First-principles data

molybdenum ruthenium silicide MoRu3Si2 in P4/mmm, tetragonal; GGA-PBEsol; c-axis resistivity scaling figure of merit (ρ_0λ) 29.54 10⁻¹⁶ Ω m²
Cu-Ag compound Cu5Ag3 in Amm2, orthorhombic; EAM (force field); V/N 14.3 Å³/atom